First-principles data

[r2SCAN on HSE06 geometries] zinc-blende GaP in F4̄3m, substitutional Ta impurity at the Ga site, charge 0, spin 1, about Td symmetry, nucleus: P with 4 Ga at 2.35 to 2.36 Å, 5.96 Å from the atom with the most spin, mean of 12 alike (remark: the isotropic part lacks core polarization): isotropic ³¹P hyperfine coupling constant = 6.49 MHz, ³¹P anisotropic hyperfine coupling constant b (A∥ = a + 2b) = 0.82 MHz